First-principles data

OFR2 gives a neutral missing phosphorus atom (site 1 of 2) in In6N2P3As in Cm, #8 (36-site supercell) a calculated electronic gap between occupied and empty levels of 0.000 eV.
LMBJ predicts that Bi substituting for Te in Cd2SeTe in I-42d (1 in 8) has a calculated electronic gap between occupied and empty levels of 0.000 eV.